{"compound": "MoCu2Se4", "space_group": "P-42m", "system": "As_{Se}", "method": "r²SCAN+rVV10 with HSE06 band edges", "number of unpaired electrons in the +1 charge state": 0.00, "number of unpaired electrons in the 0 charge state": 1, "number of unpaired electrons in the -1 charge state": 0.00}
{"compound": "(010)-oriented In6Ni3La surface", "space_group": "Pmmn", "system": "top layer a half layer of In, then a half layer of In, Ni, LaNiIn2, Ni, 2 In, 2 In and Ni", "method": "DFT-r2SCAN", "surface energy [J m⁻²]": 1.19}
{"compound": "BeCd2O3", "space_group": "Cmc21", "system": "V_{O}, site 4a at 0 0.41 0.16, in the growth that favours it most", "method": "r²SCAN with HSE06 band edges", "remark": "further charges may be stable", "E_form at the VBM (q = +2) [eV]": -2.68, "E_form at the VBM (q = +1) [eV]": -0.89, "E_form at the VBM (q = 0) [eV]": 1.04}
{"compound": "(100)-oriented orthorhombic perovskite BTO surface", "system": "top layer a half layer of BaO, then TiO2, from the bulk band edges", "method": "DFT-r2SCAN", "VBM depth below vacuum [eV]": 4.10}
{"compound": "SbAsSe3", "space_group": "Pnma", "system": "interstitial Se", "method": "r²SCAN+rVV10 with HSE06 band edges", "(0/2+) defect level above the top of the valence band [eV]": 0.58, "(0/2+) defect level below the bottom of the conduction band [eV]": 0.35, "(2−/0) defect level above the top of the valence band [eV]": 0.88, "(2−/0) defect level below the bottom of the conduction band [eV]": 0.05}
{"compound": "beryllia (BeO)", "space_group": "P63mc", "system": "migration of the Sb interstitial, wurtzite, q=+3", "method": "DFT-r2SCAN", "remark": "In r2SCAN a form with the displaced host atom further from the guest, or the host further rearranged, lies up to 0.1 eV below the lowest compact form", "migration barrier for 3D diffusion [eV]": 2.21}
{"compound": "La5Li5Si4N12", "space_group": "P-4b2", "system": "Zr_{La}, site 2d at 0 0.5 0.5", "method": "DD-RSH-CAM", "remark": "further charges may be stable", "(−/+) defect level above the top of the valence band [eV]": 3.62, "(−/+) defect level below the bottom of the conduction band [eV]": 0.38}
{"compound": "(110)-oriented cubic perovskite LAO surface", "system": "top layer a half layer of O, then LaAlO", "method": "DFT-r2SCAN", "occupied surface-state level above the bulk VBM [eV]": 0.19, "mean in-plane tensile surface stress [N/m]": 0.9}
{"compound": "(110)-oriented chalcopyrite GaInP2 surface", "space_group": "I-42d", "system": "top layer P, then InGa", "method": "DFT-r2SCAN", "surface energy [J m⁻²]": 0.79}
{"compound": "monoclinic zirconium dioxide", "space_group": "P21/c", "system": "Y_{Zr}-Ge_{Zr} complex", "method": "PBE0", "remark": "the host may rearrange around Ge_Zr–Y_Zr(+1)", "E_b (energy released on pairing) for Ge_{Zr}^{•} + Y_{Zr}^{×} -> (Ge_{Zr}–Y_{Zr})^{•} [eV]": 0.45}
{"compound": "β-Ga2O3", "space_group": "C2/m", "system": "Ge on Ga's site next to N on O's site", "method": "PBE0", "remark": "the host may rearrange around Ge_Ga–N_O(+3)", "(2+/3+) defect level above the top of the valence band [eV]": 1.15}
{"compound": "silver sulphite (Ag2SO3)", "space_group": "P21/c", "system": "(001) slab, top layer O, then Ag, from the bulk band edges", "method": "DFT-r2SCAN", "CBM depth below vacuum [eV]": 3.63}
{"compound": "(110)-oriented Au4ZrHf surface", "space_group": "P4/mmm", "system": "top layer Au4ZrHf, then Au4ZrHf", "method": "DFT-r2SCAN", "Δz of surface Zr (positive away from the slab center) [Å]": 0.02, "Δz of surface Au (positive away from the slab center) [Å]": 0.01, "Δz of surface Hf (positive away from the slab center) [Å]": -0.06}
{"compound": "(10-11)-oriented TiP-type hafnium phosphide surface", "system": "top layer a half layer of P, then P and Hf", "method": "DFT-r2SCAN", "surface energy [J m⁻²]": 1.67}
{"compound": "Ga7InO12", "space_group": "P-1", "system": "V_{Ga}, site 2i at 0.16 0.67 0.05", "method": "r²SCAN with HSE06 band edges", "zero-phonon line for hole capture in charge state -1 [eV]": 2.27, "reorganisation energy λ for hole capture by a centre of charge -1 [eV]": 1.04, "average vibrational quantum for hole capture by a center of charge -1 [meV]": 33, "HR factor S, lower limit (h⁺ capture, charge state -1)": 32.1, "classical NMP hole-capture barrier (initial charge state -1) [eV]": 0.36, "vertical emission energy for radiative hole capture by the -1 state [eV]": 1.23}
{"compound": "AlInCu2Se4", "space_group": "I-4", "system": "H_{i}, in the growth that favours it most", "method": "r²SCAN with HSE06 band edges", "E_form at the VBM (q = +1) [eV]": 0.98, "E_form at the VBM (q = -1) [eV]": 2.94}
{"compound": "zirconium monotelluride (ZrTe)", "space_group": "P-6m2", "system": "Mn as a dilute alloying solute", "method": "DFT-r2SCAN", "remark": "it replaces Zr; with a chemical potential of -0.74 eV for the replaced atom", "solution enthalpy referenced to the pure solute element [eV]": 1.29}
{"compound": "In4GeSb2Te", "space_group": "I-42m", "system": "(101) surface, ending in half a plane of Te over In, from the bulk band edges", "method": "DFT-HSE06", "VBM depth below vacuum [eV]": 5.06}
{"compound": "chalcopyrite magnesium silicon phosphide", "space_group": "I-42d", "system": "P_{i}", "method": "r²SCAN with HSE06 band edges", "number of unpaired electrons in the +3 charge state": 0.00, "number of unpaired electrons in the +1 charge state": 0.00, "number of unpaired electrons in the 0 charge state": 1, "number of unpaired electrons in the -1 charge state": 0.00}
{"compound": "Ga27As26N", "space_group": "P1", "system": "V_{As}, site 1a at 0.87 0.5 0.22, in the growth that favours it most", "method": "r²SCAN with HSE06 band edges", "E_form at the VBM (q = -3) [eV]": 5.32}
{"compound": "Cd0.114Zn0.886Te", "space_group": "F-43m", "system": "disordered solid solution", "method": "r²SCAN+rVV10", "mixing energy [meV atom⁻¹]": 4.5, "symmetric Margules parameter W [eV per shared site]": 0.089, "crystallographic density D_x [g/cm3]": 5.72, "volume expansion relative to Vegard's rule [%]": -0.1}
{"compound": "(10-14)-oriented delafossite CeKS2 surface", "system": "top layer S, then KCe", "method": "r²SCAN+rVV10", "surface energy [J m⁻²]": 0.52}
{"compound": "(010)-oriented SnInAgSc surface", "space_group": "Pmmm", "system": "top layer AgSn, then ScIn and, on the other side, top layer ScIn, then AgSn", "method": "DFT-r2SCAN", "average surface energy [J m⁻²]": 0.97, "directionally averaged mean tensile surface stress f [N/m]": 1.7}
{"compound": "palladium selenite (PdSeO3)", "space_group": "C2/m", "system": "V_{O}, site 8j at 0.22 0.31 0.71, in equilibrium with the phases into which the crystal would decompose", "method": "r²SCAN+rVV10 with HSE06 band edges", "remark": "further charges may be stable", "formation energy ΔE_f with the Fermi level at the center of the bandgap [eV]": 0.74}
{"compound": "(101)-oriented Al2TeSe4 surface", "space_group": "I4/m", "system": "top layer Se, then Al, Se and Te", "method": "r²SCAN+rVV10", "surface energy [J m⁻²]": 0.46}
{"compound": "(10-14)-oriented ErLiSe2 surface", "space_group": "R-3m", "system": "top layer ErLiSe2, then ErLiSe2, from the bulk band edges", "method": "DFT-r2SCAN", "remark": "4f levels left out", "VBM depth below vacuum [eV]": 5.29}
{"compound": "(101)-oriented stannite silver zinc tin sulfide surface", "system": "top layer a half layer of Zn, then S, from the bulk band edges", "method": "DFT-HSE06", "CBM depth below vacuum [eV]": 4.80}
{"compound": "monoclinic hafnia", "space_group": "P21/c", "system": "Sn_{Hf}-C_{O} complex", "method": "PBE0", "remark": "the host may rearrange around C_O–Sn_Hf(+6); C_O–Sn_Hf(+6) may not be converged; the host may rearrange around C_O(+6); C_O(+6) may not be converged", "E_b (energy released on pairing) for C_{O}^{••••••} + Sn_{Hf}^{×} -> (C_{O}–Sn_{Hf})^{••••••} [eV]": -0.46}
{"compound": "(11-20)-oriented Sr3CoC3N3 surface", "space_group": "P63/m", "system": "top layer N (out of SrN), then Sr (out of SrN), N (out of SrN), C, Sr (out of SrN) and SrCN", "method": "DFT-r2SCAN", "Δz of surface N (positive away from the slab center) [Å]": 0.02}
{"compound": "V2Zn4O9", "space_group": "P21", "system": "v_{V}, site 2a at 0.14 0.17 0.0", "method": "r²SCAN with HSE06 band edges", "remark": "further charges may be stable", "(4−/2−) defect level above the top of the valence band [eV]": 2.34, "(4−/2−) defect level below the bottom of the conduction band [eV]": 1.65, "(5−/4−) defect level above the top of the valence band [eV]": 2.62, "(5−/4−) defect level below the bottom of the conduction band [eV]": 1.38}
{"compound": "C54 TiSi2", "space_group": "Fddd", "system": "dilute Au solute", "method": "DFT-r2SCAN", "remark": "it replaces Ti; with a chemical potential of -1.59 eV for the replaced atom", "solution enthalpy referenced to the pure solute element [eV]": 1.50}
{"compound": "spinel MgRh2O4", "space_group": "Fd-3m", "system": "(100) surface, ending in half a plane of Mg over 2 O, from the bulk band edges", "method": "DFT-r2SCAN", "VBM depth below vacuum [eV]": 4.54}